First-principles data

compound & system & theory & remark & Em(Ge_Rh–V_Rh) along [-101] [eV] & Em(Ge_Rh–V_Rh) along [1-21] [eV] \\
\hline
Ge transport along the coincidence interface of Rh(111) with α-Al2O3(0001), Al-terminated & 3:1 surface unit cells, twist angle 30°, in-plane strain in Al2O3 of -2.2% and -2.2% & RPBE & the same calculation in r2SCAN missed its lab check; an idealized interface; the cell's two interfaces act on each other across the thin layer & 1.17 & 1.17 \\